Cu2GaAl in Pmmn by r2SCAN → average Bader volume per Cu atom 14.1 Å^3, average Bader volume per Ga atom 15.7 Å^3, average Bader volume per Al atom 8.4 Å^3
rubidium barium chromium bromide RbBa₂CrBr₈ in P2/m by r2SCAN+U+rVV10 → average Bader volume per Rb atom 31.4 Å^3, average Bader volume per Ba atom 27.6 Å^3, average Bader volume per Cr atom 10.1 Å^3, average Bader volume per Br atom 39.5 Å^3
NbZn2Ga in P4/mmm by r2SCAN → average Bader volume per Nb atom 15.5 Å^3, average Bader volume per Zn atom 14.2 Å^3, average Bader volume per Ga atom 16.0 Å^3
Zr₂Co₃CuAl₂ intermetallic in P3m1 by r2SCAN → average Bader volume per Zr atom 13.8 Å^3, average Bader volume per Co atom 18.2 Å^3, average Bader volume per Cu atom 17.9 Å^3, average Bader volume per Al atom 9.5 Å^3
CaMnAl₁₁ intermetallic in C2/m by r2SCAN → average Bader volume per Ca atom 13.9 Å^3, average Bader volume per Mn atom 19.3 Å^3, average Bader volume per Al atom 17.0 Å^3
TiWMnFe in F-43m by r2SCAN → average Bader volume per Ti atom 9.1 Å^3, average Bader volume per W atom 17.2 Å^3, average Bader volume per Mn atom 13.2 Å^3, average Bader volume per Fe atom 13.1 Å^3
Pd₂Pt₄Cu₃ intermetallic in P3m1 by r2SCAN → average Bader volume per Pd atom 15.2 Å^3, average Bader volume per Pt atom 16.3 Å^3, average Bader volume per Cu atom 11.0 Å^3
Mg₆Rh₅Ag intermetallic in Cmmm by r2SCAN → average Bader volume per Mg atom 5.3 Å^3, average Bader volume per Rh atom 25.4 Å^3, average Bader volume per Ag atom 23.2 Å^3
EuTi(BO3)2 in R-3 by r2SCAN → average Bader volume per Eu atom 17.4 Å^3, average Bader volume per Ti atom 7.0 Å^3, average Bader volume per B atom 1.6 Å^3, average Bader volume per O atom 13.9 Å^3
BaMgPt₂Ga intermetallic in I-4m2 by r2SCAN → average Bader volume per Ba atom 24.7 Å^3, average Bader volume per Mg atom 6.2 Å^3, average Bader volume per Pt atom 30.4 Å^3, average Bader volume per Ga atom 17.0 Å^3
Ti₅NbAl₂ intermetallic in I4/mmm by r2SCAN → average Bader volume per Ti atom 13.6 Å^3, average Bader volume per Nb atom 24.8 Å^3, average Bader volume per Al atom 21.2 Å^3
Ta2MoRh in Fm-3m by r2SCAN → average Bader volume per Ta atom 14.3 Å^3, average Bader volume per Mo atom 17.6 Å^3, average Bader volume per Rh atom 18.6 Å^3
Cs₂PbAt₂Cl₂ in I4/mmm by r2SCAN+rVV10 → average Bader volume per Cs atom 40.9 Å^3, average Bader volume per Pb atom 24.3 Å^3, average Bader volume per At atom 65.3 Å^3, average Bader volume per Cl atom 33.1 Å^3
InGe₂SbTe₅ in P3m1 by r2SCAN+rVV10 → average Bader volume per In atom 20.4 Å^3, average Bader volume per Ge atom 21.6 Å^3, average Bader volume per Sb atom 25.6 Å^3, average Bader volume per Te atom 35.7 Å^3
strontium rhodium copper arsenide Sr₂RhCu₃As₄ in P-4m2 by r2SCAN → average Bader volume per Sr atom 17.8 Å^3, average Bader volume per Rh atom 19.8 Å^3, average Bader volume per Cu atom 14.3 Å^3, average Bader volume per As atom 22.2 Å^3
CrN in P-6m2 by r2SCAN → average Bader volume per Cr atom 7.8 Å^3, average Bader volume per N atom 9.2 Å^3